PBEsol predicts that Y2Ni2Ga (Immm) (-0.75% biaxial strain in the (001) plane) has a V/N of 17.7 Å³ per atom.
SCAN+rVV10 predicts that Hf3Se2 (I4/mmm) has a V/N of 21.0 Å³ per atom.
r2SCAN+D3(BJ) gives HfPt3S8 (P-3m1) a calculated density of 7.246 g cm⁻³, a mean distance to the closest neighbouring atom of 2.424 Å, a unit-cell edge length a of 3.566 Å and an average nearest-neighbor distance at the 6-coordinate Hf site of 2.527 Å.
PET-OMat-S (machine-learned potential) gives Cu2HfAs2 (P-3m1) a bulk modulus of 114 GPa.
PBEsol predicts that Au2Ni3 (I4/mmm) (under 3 GPa pressure) (remark: without LO-TO splitting) has a maximum zone-center phonon frequency (no LO-TO splitting) of 241 cm^-1.
r²SCAN gives CdIn2SnO6 (R-3) a bulk modulus of 142 GPa.
HSEsol+SOC predicts that L21 AuAgZn2 (fixed ScAgZn2 cell) has a calculated E_gap of 0.00 eV.
r²SCAN gives CaZrCo2 (P4/mmm) (on the lattice of CaZrIr2) an electronic density of states near the Fermi level (within about 0.2 eV) of 0.722 states/eV per atom, a spin polarisation near the Fermi level of -19.91 % and a largest on-site spin moment of 1.261 Bohr magnetons.
MACE-MPA-0 (machine-learned potential) gives Sr2AuAs (Fm-3m) a V/N of 28.3 Å³ per atom.
r²SCAN predicts that RbPN2 (Fd-3m) has a V/N of 13.0 Å³ per atom.
r2SCAN+SOC predicts that LaCuSb2 (P4/nmm) has a V/N of 25.1 Å³ per atom.
LDA predicts that Si3Ge2Sn (I-4m2) (-1.2% [001] uniaxial strain) has an energy relative to the unstrained structure of 0.986 meV/atom and a uniaxial stress σ (positive in tension) of -1.108 GPa.